Task: estimate the HSE06 result for the point defect Al_Ag in chalcopyrite InAgS2 (I-42d) (substitution level 1/8).
Answer: computed largest spacing between adjacent energy levels near the Fermi level 1.155 eV and computed highest occupied to lowest unoccupied eigenvalue gap 0.000 eV
In the lab, undoped InAgS2 (chalcopyrite, I-42d) shows a band gap of 1.9 eV (298 K, low-temperature form).

Q: What does LDA give for the point defect Se_I in ICl (Cmcm) (substitution level 1/16) (remark: doubtful)?
A: The computed largest spacing between adjacent energy levels near the Fermi level is 0.918 eV.